First-principles data

According to r2SCAN+rVV10, Ca5P3H (P63/mcm) has a volume of 21.2 Å3/atom.